According to PBEsol at r²SCAN's lattice, a H_i center in wurtzite beryllium oxide (P6_3mc) (q = -1, C3v) has a mean H–Be distance (defect H to 3 Be neighbours) of 1.443 Å.